Calculated properties

PBE hop and exchange barriers with kinetic Monte Carlo run on Pd/Pd(100) at 445 K and 0.5 ML/s finished: fraction of atoms intermixed into the seed by exchange = 0.0 %
PBE hop and exchange barriers with kinetic Monte Carlo run on Cu on Cu(100), at 270 K and 0.001 ML/s finished: fraction of atoms intermixed into the seed by exchange = 0.0 %
PBE hop and exchange barriers with kinetic Monte Carlo run on Rh on Rh(100), at 750 K and 10 ML/s finished: fraction of atoms intermixed into the seed by exchange = 0.0 %
PBE hop and exchange barriers with kinetic Monte Carlo run on Cu on Pd(100) at −2% strain, at 400 K and 2 ML/s finished: fraction of atoms intermixed into the seed by exchange = 0.0 %
PBE hop and exchange barriers with kinetic Monte Carlo run on Au on the Pd(100) seed (−2% strain, 0.5 ML/s deposition at 320 K) finished: fraction of atoms intermixed into the seed by exchange = 0.0 %
PBE hop and exchange barriers with kinetic Monte Carlo run on Ag deposited on +2%-strained Ag(100) at 250 K and 0.05 ML/s finished: fraction of atoms intermixed into the seed by exchange = 0.0 %